Computed values

* IrAl (Pm3̄m, No. 221), free-standing (100) nanofilm (thickness 1.95 nm), 13-layer slab, Al-terminated on both sides: PBEsol on rescaled r2SCAN geometries (remark: not checked against measurements; the relaxation wasn't fully converged) excess energy with respect to bulk at 0 K with metallic aluminum as the reference for surplus atoms 0.152 eV/atom, surface energy per nominal area at 0 K (excess atoms referenced to Al metal) 1.77 J m-2
* aluminum (Fm3̄m, No. 225), freestanding [100]-oriented nanowire, 1.51 nm in diameter,, 45-atom repeat unit: RPBE on rescaled r2SCAN geometries (remark: not checked against measurements) energy ΔE above the bulk crystalline phase (T = 0 K) 0.255 eV/atom, effective surface energy γ_eff at 0 K (excess energy per nominal area) 0.94 J m-2